r²SCAN+rVV10 gives an F atom (bonded to W; F-W 1.86 Å) of intact adsorbed WF6 on OH-terminated m-HfO2(-111) (terminal OH: 2.3 nm⁻², bridging OH: 2.3 nm⁻²) (surface coverage 0.76 nm⁻²) a vertical offset Δz from the highest non-H atom of the pre-adsorption surface of 2.2 Å.